Computed values

According to r²SCAN+rVV10, GeSb₂S₄ (R3m, #160) has a volume of 23 Å³/atom.